Formula	Case	Theory	Transition level ε(−2/0) measured from the VBM [eV]
germanium	interstitial fluorine atom next to a substitutional gallium atom (Fᵢ–Ga_Ge)	DFT-r2SCAN	0.40